CsCl-type NiAl Σ3 (111)[1-10] symmetric tilt boundary with Cu replacing Al, solute coverage 1.76 atoms/nm² by RPBE (remark: not checked against measurements; the solute's site lies off the boundary plane) → E_seg (best site, relative to the matching site in bulk NiAl, negative if bound) 0.02 eV